Calculated properties

Nb2O3Br3 in C2, No. 5 / r2SCAN+rVV10, averaged at 300 K / average hole effective mass: 9.07 m₀
InS in C2/m / r2SCAN, averaged at 300 K / average hole effective mass: 0.63 m₀
Tl4SrSe3 (thallium strontium selenide) in I4/mcm, No. 140 / r2SCAN+rVV10, averaged at 300 K / average hole effective mass: 0.21 m₀
tetragonal scheelite bismuth vanadium tetraoxide in I41/a, No. 88 / r2SCAN, averaged at 300 K / average hole effective mass: 1.30 m₀
Tl5Se2Br in I4/mcm, No. 140 / r2SCAN+rVV10, averaged at 300 K / average hole effective mass: 0.26 m₀
CuAlSn2P4 (copper aluminum tin phosphide) in I-4, No. 82 / a calculation of effective masses (r2SCAN on HSE06's structure, without spin-orbit coupling) / average hole effective mass: 0.42 m₀ / m*_DOS,e: 0.47 m₀ / m*e along the lightest axis: 0.24 m₀ / heaviest principal electron mass: 0.34 m₀ / splitting between the lowest and next conduction bands at the conduction band minimum: 0.25 eV / hole DOS mass: 1.06 m₀
K2Tl2V2O7 (potassium thallium vanadium oxide) in P-3m1, No. 164 / r2SCAN, averaged at 300 K / average hole effective mass: 0.57 m₀
Li4LaAsI4 in I4/mmm, No. 139 / r2SCAN+rVV10, averaged at 300 K / average hole effective mass: 0.28 m₀
MgHfN2 (magnesium hafnium nitride) in I41/amd, No. 141 / r2SCAN+rVV10, averaged at 300 K / average hole effective mass: 0.63 m₀
AgAuCl2 in Pccm / r2SCAN, averaged at 300 K / average hole effective mass: 0.51 m₀
tetragonal CsAuI3 perovskite / r2SCAN+rVV10, averaged at 300 K / average hole effective mass: 0.20 m₀
ordered AgI0.5Cl0.5 in P3m1, No. 156 / r2SCAN+rVV10, averaged at 300 K / average hole effective mass: 1.11 m₀
BaCd2P2 in P-3m1 / r2SCAN, averaged at 300 K / average hole effective mass: 0.43 m₀
ZrGeTe4 in Cmc21, No. 36 / r2SCAN+rVV10, averaged at 300 K / average hole effective mass: 0.49 m₀
K3TlF4 in Fmm2 / r2SCAN, averaged at 300 K / average hole effective mass: 0.85 m₀
ScInSi2Te6 in R3 / r2SCAN, averaged at 300 K / average hole effective mass: 1.23 m₀
barium indium tantalate in Fm-3m, No. 225 / a calculation of effective masses (r2SCAN on HSE06's structure, without spin-orbit coupling) / average hole effective mass: 2.13 m₀ / m*_DOS,e: 8.52 m₀ / m*e along the lightest axis: 2.60 m₀ / heaviest principal electron mass: 2.60 m₀ / splitting between the lowest and next conduction bands at the conduction band minimum: 0.20 eV / hole DOS mass: 7.09 m₀
thallium antimony disulfide in C2/c, No. 15 / a calculation of effective masses (r2SCAN on HSE06's structure, without spin-orbit coupling) / average hole effective mass: 0.82 m₀ / m*_DOS,e: 2.19 m₀ / m*e along the lightest axis: 0.34 m₀ / heaviest principal electron mass: 1.86 m₀ / splitting between the lowest and next conduction bands at the conduction band minimum: 1.23 eV / hole DOS mass: 1.45 m₀
RbPb4CuTe5 (rubidium lead copper telluride) in I-4, No. 82 / r2SCAN, averaged at 300 K / average hole effective mass: 1.93 m₀
SrAg2GeS4 in I222 / r2SCAN+rVV10, averaged at 300 K / average hole effective mass: 0.45 m₀
MgCdSn2O6 (magnesium cadmium tin oxide) in R3, No. 146 / a calculation of effective masses (r2SCAN on HSE06's structure, without spin-orbit coupling) / average hole effective mass: 2.93 m₀ / m*_DOS,e: 0.25 m₀ / m*e along the lightest axis: 0.25 m₀ / heaviest principal electron mass: 0.26 m₀ / splitting between the lowest and next conduction bands at the conduction band minimum: 3.75 eV / hole DOS mass: 4.52 m₀
ilmenite-type MgSnO3 in R-3 / a calculation of effective masses (r2SCAN on HSE06's structure, without spin-orbit coupling) / average hole effective mass: 2.63 m₀ / m*_DOS,e: 0.32 m₀ / m*e along the lightest axis: 0.32 m₀ / heaviest principal electron mass: 0.34 m₀ / splitting between the lowest and next conduction bands at the conduction band minimum: 3.35 eV / hole DOS mass: 8.95 m₀
Ruddlesden-Popper barium orthoplumbate / r2SCAN, averaged at 300 K / average hole effective mass: 2.04 m₀
Ba2ZrS4 in I4/mmm / r2SCAN, averaged at 300 K / average hole effective mass: 1.03 m₀
KCrTe (potassium chromium telluride) in P4/nmm, No. 129 / r2SCAN+rVV10, averaged at 300 K / average hole effective mass: 1.01 m₀
Ba3O2(O2) in I4/mmm / r2SCAN, averaged at 300 K / average hole effective mass: 1.06 m₀
Li3GeSb3Te7 in R3 / r2SCAN+rVV10, averaged at 300 K / average hole effective mass: 0.37 m₀
LiCaFeN2 in P21/c / r2SCAN, averaged at 300 K / average hole effective mass: 1.71 m₀
zinc silicon diarsenide in P-42c, No. 112 / a calculation of effective masses (r2SCAN on HSE06's structure, without spin-orbit coupling) / average hole effective mass: 0.34 m₀ / m*_DOS,e: 0.18 m₀ / m*e along the lightest axis: 0.17 m₀ / heaviest principal electron mass: 0.20 m₀ / splitting between the lowest and next conduction bands at the conduction band minimum: 0.93 eV / hole DOS mass: 0.36 m₀
Mg5CdTe2O12 in P1, No. 1 / r2SCAN, averaged at 300 K / average hole effective mass: 4.68 m₀
PbSnI4 (lead tin iodide) in Pmc21, No. 26 / r2SCAN, averaged at 300 K / average hole effective mass: 1.14 m₀
HfSnO4 (hafnium tin oxide) in P21212, No. 18 / a calculation of effective masses (r2SCAN on HSE06's structure, without spin-orbit coupling) / average hole effective mass: 5.07 m₀ / m*_DOS,e: 0.40 m₀ / m*e along the lightest axis: 0.40 m₀ / heaviest principal electron mass: 0.42 m₀ / splitting between the lowest and next conduction bands at the conduction band minimum: 1.73 eV / hole DOS mass: 8.80 m₀